Computed values

r²SCAN gives Ca6VO8 (Fm-3m) a calculated density of 3.36 g/cm³, a ΔE vs. competing phases of 32 meV per atom and a cohesive energy (E_coh) of 5.78 eV/atom.